1. Sr2FeRhO6 (space group Fm-3m): r2SCAN+U E_form -2.1 eV/atom
2. CaZrGeO₅ (space group C2/c, monoclinic): DFT (r2SCAN) E_form -3.0 eV/atom